{"compound": "Ge2Sn3O10", "space_group": "Cmmm", "method": "PBE", "average electron effective mass [m_0]": 0.17}
{"compound": "AgLiTa₂O₆", "space_group": "R3, #146", "system": "in the unit cell of NaLiTa₂O₆", "method": "HSE06@PBE", "calculated minimum direct energy gap [eV]": 4.289}